DFT results

r²SCAN+rVV10 predicts that aluminum and tantalum co-doped HfO₂, monoclinic P21/c polymorph, 6.25% and 6.25% of cation sites respectively (clamped to the polar phase's (001) plane at +2% biaxial strain, in its own lowest orientation, one quasi-random Hf28Al2Ta2O64 cell) has a (σ_xx + σ_yy)/2 with z along the plane normal, tensile positive of 0.7 GPa.
r²SCAN+rVV10 predicts that charge-compensated Er-doped tetragonal Hf₀.₅Zr₀.₅O₂ (P42/nmc) with Er on 6.25% of cation sites and vacancies on 1.56% of O sites (clamped to the polar phase's (111) plane at +2% biaxial strain, in its own lowest orientation, one quasi-random Hf15Zr15Er2O63 cell) (remark: the tetragonal cell is distorted, and is tetragonal only on average) has a (σ_xx + σ_yy)/2 with z along the plane normal, tensile positive of 3.4 GPa.